First-principles data

monoclinic CuAsO3 in C2/m / r2SCAN / density: 5.77 g/cm³ / energy above the convex hull of competing phases: 93 meV atom⁻¹ / cohesive energy (E_coh): 4.06 eV atom⁻¹
monoclinic NaSr5Ni5O15 in C2 / r2SCAN+U / K0: 109 GPa
BiSbSe4 in I41/acd / r2SCAN+rVV10 / calculated energy band gap: 0.69 eV
Mn2SnSb in Pnma / r2SCAN / maximum local moment m_max: 3.72 μ_B / magnetisation μ0M: 0.95 T / spin polarization ratio at the Fermi energy (absolute value): 17 % / energy of the lowest non-ferromagnetic order relative to the ferromagnetic state: 95 meV per magnetic atom